Simulation summary

Compound & Symmetry & Functional & g(EF) [per eV per atom] \\
\hline
KBeTiS₃ & Cmcm & DFT-r2SCAN & 0.10 \\
MgNiAu6 & P4/mmm & DFT-r2SCAN & 0.36 \\
SrMg₂In₂ & I4/mmm & DFT-r2SCAN & 0.53 \\
Ca₂Mg₃Pd & R3̄m & DFT-r2SCAN & 0.58 \\